Simulation summary

Q: What does PET-OMat-S (machine-learned potential) give for CaPdO<sub>3</sub> in R-3 (remark: without LO-TO splitting)?
A: The highest Γ-point phonon frequency is 620 cm⁻¹.